Simulation summary

crystal  symmetry  case  theory  q$_{Bader}$(Ga) for one atom 1.5 Å from the defect center [e]  average net Bader charge of 2 gallium atoms at a distance of 2.9 Å from the defect centre [e]  q$_{Bader}$(Ga) for one atom 3.0 Å from the defect center [e]  average net Bader charge of 3 arsenic atoms at a distance of 3.3 Å from the defect centre [e]  average net Bader charge of 2 gallium atoms at a distance of 4.3 Å from the defect centre [e]  average net Bader charge of 3 arsenic atoms at a distance of 4.9 Å from the defect centre [e]
zinc-blende gallium arsenide  F$\bar{4}$3m, No. 216  $\mathrm{Ga_{As}}$-$\mathrm{Mg_{Ga}}$ associate, in the q = -1 charge state  r2SCAN  -0.12  0.43  0.43  -0.96  0.67  -0.66